Simulation summary

| compound | space group | system | theory | remark | result |
|---|---|---|---|---|---|
| orthorhombic Ti₃AlO | Cmcm | (110) face, 8.7 Å film | r2SCAN | - | mean nearest-neighbour (NN) spacing 2.162 Å; slab thickness between the outermost nuclei 7.485 Å; shortest interatomic distance 1.938 Å |
| rhombohedral Pd₆Ga₈Al | R-3 | (10-11) face, 11.7 Å film | r2SCAN | - | mean nearest-neighbour (NN) spacing 2.500 Å; slab thickness between the outermost nuclei 10.32 Å; shortest interatomic distance 2.450 Å |
| BaSrZnAl | R3m | (11-20) surface, 4.5 Å film | r2SCAN | - | mean nearest-neighbour (NN) spacing 2.866 Å; slab thickness between the outermost nuclei 2.577 Å; shortest interatomic distance 2.494 Å |
| monoclinic In₂Ga₄Te₃Se₃ | Cm | freestanding sheet, 2 layers | r2SCAN+D3(BJ) | - | mean nearest-neighbour (NN) spacing 2.551 Å; vertical distance between the top and bottom atoms 13.00 Å; mean interlayer d-spacing 7.530 Å |
| RuZn3 | - | (100) film, about 7 Å thick, with Ag for the outermost Zn | PBEsol | - | mean nearest-neighbour (NN) spacing 2.582 Å; vertical distance between the top and bottom atoms 6.098 Å; distance from a substituted site to the nearest host atom in the film 2.625 Å |
| tetragonal FeCo₈ | I4/mmm | (100) face, 3.7 Å film | PBEsol | - | mean nearest-neighbour (NN) spacing 2.304 Å; slab thickness between the outermost nuclei 2.259 Å; shortest interatomic distance 2.247 Å |
| SrHgO₂ | - | (11-20)-oriented film, about 12 Å thick, with Cd for the outermost Hg | PBEsol | - | mean nearest-neighbour (NN) spacing 2.080 Å; vertical distance between the top and bottom atoms 9.384 Å; distance from a substituted site to the nearest host atom in the film 1.949 Å |
| orthorhombic ordered Hf₀.₆Ti₀.₄C | Immm | (010) face, 4.5 Å film | r2SCAN | - | mean nearest-neighbour (NN) spacing 2.145 Å; slab thickness between the outermost nuclei 2.384 Å; shortest interatomic distance 2.059 Å |
| CsCl-type VRu | - | (110) face, 16.8 Å film | r2SCAN | - | mean nearest-neighbour (NN) spacing 2.529 Å; slab thickness between the outermost nuclei 14.94 Å; shortest interatomic distance 2.413 Å |
| monoclinic ordered In₀.₆Ga₀.₄P | C2 | (100) face, 13.5 Å film | r2SCAN | - | mean nearest-neighbour (NN) spacing 2.425 Å; slab thickness between the outermost nuclei 13.72 Å; shortest interatomic distance 2.238 Å |
| PbZrO3 | P21/c | (110) surface, 8.7 Å film | HSE06 | - | mean nearest-neighbour (NN) spacing 2.075 Å; slab thickness between the outermost nuclei 8.024 Å; shortest interatomic distance 1.907 Å |
| tetragonal CaMg₅La₄ | P4/mmm | (110) face, 11.1 Å film | r2SCAN | - | mean nearest-neighbour (NN) spacing 3.364 Å; slab thickness between the outermost nuclei 8.759 Å; shortest interatomic distance 3.299 Å |
| rock-salt USb | - | (001) face, 9.1 Å film | PBEsol | - | mean nearest-neighbour (NN) spacing 2.984 Å; slab thickness between the outermost nuclei 6.422 Å; shortest interatomic distance 2.912 Å |
| monoclinic NbSn₂S₆ | C2/m | freestanding sheet, 1 layer | r2SCAN+D3(BJ) | - | mean nearest-neighbour (NN) spacing 2.509 Å; vertical distance between the top and bottom atoms 2.992 Å; lattice parameter a 3.555 Å; unit-cell parameter b 19.30 Å |
| cubic Y₆Al₂O | Fm-3m | (111) face, 16.4 Å film | r2SCAN | - | mean nearest-neighbour (NN) spacing 2.583 Å; slab thickness between the outermost nuclei 13.97 Å; shortest interatomic distance 2.360 Å |
| tetragonal ordered K₀.₂Na₀.₈I | I4/mmm | (100) face, 9.3 Å film | r2SCAN | - | mean nearest-neighbour (NN) spacing 3.176 Å; slab thickness between the outermost nuclei 7.765 Å; shortest interatomic distance 3.088 Å |
| tetragonal Ti₄VGe₃ | I4/mcm | (101) face, 11.1 Å film | r2SCAN | - | mean nearest-neighbour (NN) spacing 2.562 Å; slab thickness between the outermost nuclei 9.971 Å; shortest interatomic distance 2.400 Å |
| monoclinic SrTiO₃ | P2₁/m | (010) face, 5.8 Å film | HSE06 | - | mean nearest-neighbour (NN) spacing 1.918 Å; slab thickness between the outermost nuclei 4.202 Å; shortest interatomic distance 1.710 Å |
| tetragonal RhSn₄ | I4₁/acd | (001) face, 17.4 Å film | r2SCAN | - | mean nearest-neighbour (NN) spacing 2.725 Å; slab thickness between the outermost nuclei 14.69 Å; shortest interatomic distance 2.678 Å |
| trigonal CdGeTeO₆ | P312 | (11-20) face, 7.6 Å film | r2SCAN | - | mean nearest-neighbour (NN) spacing 1.891 Å; slab thickness between the outermost nuclei 7.049 Å; shortest interatomic distance 1.705 Å |
| monoclinic Mg₃Au₂Zn₄ | C2/m | (010) face, 4.3 Å film | r2SCAN | - | mean nearest-neighbour (NN) spacing 2.634 Å; slab thickness between the outermost nuclei 2.563 Å; shortest interatomic distance 2.489 Å |
| rhombohedral Fe₂Sb₃ | R-3c | (10-11) face, 7.8 Å film | PBEsol | - | mean nearest-neighbour (NN) spacing 2.476 Å; slab thickness between the outermost nuclei 6.645 Å; shortest interatomic distance 2.407 Å |
| Ti2MoNi | P4/mmm | (110) surface, 4.4 Å film | r2SCAN | - | mean nearest-neighbour (NN) spacing 2.436 Å; slab thickness between the outermost nuclei 2.085 Å; shortest interatomic distance 2.397 Å |
| hexagonal NiO₂ | P6₃mc | freestanding sheet, 1 layer | HSE06+D3 | - | mean nearest-neighbour (NN) spacing 1.848 Å; vertical distance between the top and bottom atoms 1.868 Å; lattice parameter a 2.761 Å |
| trigonal PdCuSn₂ | P-3m1 | (11-20) face, 6.1 Å film | r2SCAN | - | mean nearest-neighbour (NN) spacing 2.624 Å; slab thickness between the outermost nuclei 3.892 Å; shortest interatomic distance 2.604 Å |
| tetragonal La₄Y₄Sc | I4/mmm | (001) face, 10.1 Å film | r2SCAN | - | mean nearest-neighbour (NN) spacing 3.424 Å; slab thickness between the outermost nuclei 7.682 Å; shortest interatomic distance 3.302 Å |
| Rh2Sn3 | P63/mmc | (11-20) surface, 6.3 Å film | r2SCAN | - | mean nearest-neighbour (NN) spacing 2.639 Å; slab thickness between the outermost nuclei 4.427 Å; shortest interatomic distance 2.594 Å |
| orthorhombic HfCoGe | Pnma | (100) face, 16.0 Å film | r2SCAN | - | mean nearest-neighbour (NN) spacing 2.450 Å; slab thickness between the outermost nuclei 15.87 Å; shortest interatomic distance 2.265 Å |
| Ba2Zn2PAsO | Cm | (010) surface, 10.1 Å film | r2SCAN | - | mean nearest-neighbour (NN) spacing 2.308 Å; slab thickness between the outermost nuclei 8.723 Å; shortest interatomic distance 1.941 Å |
| monoclinic BaLaAgS₃ | P2₁/m | (010) face, 6.4 Å film | HSE06 | - | mean nearest-neighbour (NN) spacing 2.690 Å; slab thickness between the outermost nuclei 5.082 Å; shortest interatomic distance 2.485 Å |
| Sr2CoOsO6 | I4/m | (100) surface, 11.0 Å film | r2SCAN | doubtful | mean nearest-neighbour (NN) spacing 2.014 Å; slab thickness between the outermost nuclei 10.46 Å; shortest interatomic distance 1.733 Å |
| BaIn2Ga | Amm2 | (010) surface, 7.6 Å film | r2SCAN | - | mean nearest-neighbour (NN) spacing 3.056 Å; slab thickness between the outermost nuclei 5.790 Å; shortest interatomic distance 2.639 Å |